Computed values

Calculations on a (1 1 0)-oriented HfInAgS3 surface (space group Cmcm) (t_film = 10.5 Å) with BLYP yield an E_vac − E_VBM of 5.0 eV. Calculations on a (1 1 0)-oriented RbCsTe3 surface (space group Cmc21) (t_film = 13.7 Å) with PBEsol yield an E_vac − E_VBM of 4.0 eV. With HSE06, we obtain for substitutional platinum on the gold site (5-fold site) in AlGaAu2Ba (space group Cmme) (sublattice concentration 1/12) a density of electronic states g(E) within roughly 0.4 eV on either side of the Fermi level of 0.470 states/eV per atom. Calculations on substitutional magnesium on the silver site in Bi2AgO3F (space group P21/m) (sublattice concentration 1/4) with MACE-MPA-0 (machine-learned potential) yield a substitutional energy of -3.6 eV.